Simulation summary

| Formula | Symmetry | Case | Theory | Remark | Energy of substitution [eV] |
|---|---|---|---|---|---|
| Pd5CaSe | P4/mmm | substitutional Zn on the Ca site, 1 in every 4 substituted | PET-OMat-S (machine-learned potential) | - | 1.00 |
| Bi3SbSeTe5 | P1 | Pb substituting for Bi (next to 1 Se and 5 Te), 1 in 9 | r2SCAN+rVV10 | doubtful: it includes the strain energy of another functional's geometry | 0.08 |